Simulation summary

formula & symmetry & method & splitting of the top two valence bands [eV] \\
\hline
CsTl$_{2}$In$_{3}$Br$_{6}$ & C2/m & r²SCAN+rVV10 & 0.35 \\